PET-OMat-S (machine-learned potential) run on AgHg2InSe2S2 in P1 finished: average volume per atom = 27.9 Å³ per atom